Calculated properties

CaF2(111) (Fm-3m) deposited on WS2(0001) (P6_3/mmc) / r2SCAN+rVV10 / interface separation energy 0.248 J/m² / d_min (film–substrate) 2.98 angstrom / interface dipole Δ 0.132 eV
MgO(100) (Fm-3m) deposited on AgLaOS(102) (P4/nmm) / r2SCAN+rVV10 / interface separation energy 0.824 J/m² / d_min (film–substrate) 2.06 angstrom / interface dipole Δ -0.634 eV
YP(100) (Fm-3m) on BaSnO3(100) (Pm-3m), coincidence cell 2 / r2SCAN+rVV10 with HSE06 band edges (remark: this method failed a lab check: a barrier's change between two metals on one substrate) / n-type barrier height -0.141 eV / p-type barrier height 2.73 eV
MoO2(10-1) (P2_1/c) deposited on GeO2(10-10) (P3_121), coincidence cell 2 / r2SCAN+rVV10 / d_min (film–substrate) 1.79 angstrom / interface dipole Δ -1.06 eV
MgCO3(10−14) covered by Ru(0001) / r2SCAN+rVV10 (remark: this method failed a lab check: a work of adhesion's change between two substrates) / work of interfacial separation per unit area 0.670 J/m² / work of adhesion (capped at twice the metal surface energy) 0.670 J/m² / wetting angle θ 142 °
I41/a CaMoO4(101) on I41/a CaWO4(101), fit 2 / r2SCAN+rVV10 with HSE06 band edges / VBM of CaMoO4 relative to CaWO4 -0.117 eV / CBM of CaMoO4 relative to CaWO4 -0.878 eV
amorphous La0.6Al0.4O1.29N0.14 on 4H-SiC / r2SCAN with hybrid band edges (remark: a learned potential made the glass; this method failed a lab check: barrier for electrons) / CBM of La0.6Al0.4O1.29N0.14 relative to 4H-SiC 0.584 eV
ZrTi4N (space group C2/c) / r2SCAN meta-GGA / shear modulus G 67 GPa / elastic modulus (E) 173 GPa
Fm-3m LiI(100) on P-62m CaAgAs(10-10), fit 2 / r2SCAN+rVV10 with HSE06 band edges / VBM of LiI relative to CaAgAs -2.95 eV
KF(100) (Fm-3m)/LaOCl(001) (P4/nmm) stack / r2SCAN+rVV10 with HSE06 band edges / VBM of KF relative to LaOCl -0.0119 eV / CBM of KF relative to LaOCl 2.79 eV
monolayer SnSe2 on Pt(111) / r2SCAN+rVV10 / work of separation without relaxation 1.85 J/m² / interfacial separation d_int 2.16 angstrom / contact work function 5.82 eV / vacuum level shift on adding the 2D layer -0.750 eV
ZrO2(110) (P2_1/c)/WS2(0001) (P6_3/mmc) stack / r2SCAN+rVV10 with HSE06 band edges / VBM of ZrO2 relative to WS2 -1.38 eV / CBM of ZrO2 relative to WS2 2.31 eV
MoTeS on Mo0.25W0.75S2 / r2SCAN+rVV10 / binding energy Eb 17.9 meV/Å^2 / interface spacing 3.36 angstrom / interface dipole Δ 0.0686 eV
NiSb(0001) (P6_3/mmc) deposited on ThO2(111) (Fm-3m) / r2SCAN+rVV10 / d_min (film–substrate) 1.87 angstrom / interface dipole Δ 1.49 eV
GaP0.375Sb0.625–InP heterointerface on a (001) InP substrate / HSE06 + spin-orbit coupling / CBM of InP relative to GaP0.375Sb0.625 -0.406 eV / VBM of GaP0.375Sb0.625 relative to InP 0.811 eV / calculated band gap of GaP0.375Sb0.625 0.979 eV / calculated band gap of InP 1.38 eV
PbClF(001) (P4/nmm) deposited on BaTiO3(100) (Amm2) / r2SCAN+rVV10 / interface separation energy 0.699 J/m² / d_min (film–substrate) 2.61 angstrom / interface dipole Δ -0.537 eV
Ag2SeO4(001) (Fddd)/ZrSe2(0001) (P-3m1) stack / r2SCAN+rVV10 with HSE06 band edges / VBM of Ag2SeO4 relative to ZrSe2 -0.612 eV / CBM of Ag2SeO4 relative to ZrSe2 0.577 eV
InAs(110) covered by RhSi / r2SCAN meta-GGA / interface energy E_int 1.21 J/m²
Pt(111) (Fm-3m) deposited on BeSe(110) (F-43m), coincidence cell 2 / r2SCAN+rVV10 (remark: this method failed a lab check: work of separation) / interface separation energy 1.58 J/m²
Cu with Bi in solid solution (600 K) / r2SCAN meta-GGA / free energy change per solute atom on segregation from the bulk to grain boundaries -1.04 eV / lowest site segregation energy ΔE_seg -1.52 eV / volume change per solute atom 16.3 Å³
AlN(10-10) (P6_3mc) deposited on TbVO4(110) (I4_1/amd) / r2SCAN+rVV10 / interface separation energy 1.80 J/m² / d_min (film–substrate) 1.76 angstrom / interface dipole Δ 0.334 eV
NbTi2AgTe6 (space group C2/m, No. 12) / r2SCAN meta-GGA (remark: the magnetic order is undecided) / net magnetic moment μ 0.2 μB/atom
Pmmn CuTe(001) on P21/c HfO2(111) / r2SCAN+rVV10 (remark: this method failed a lab check: work of separation) / interface separation energy 0.441 J/m²
Pa-3 FeS2(100) on Fd-3m C(100) / r2SCAN+rVV10 / d_min (film–substrate) 1.78 angstrom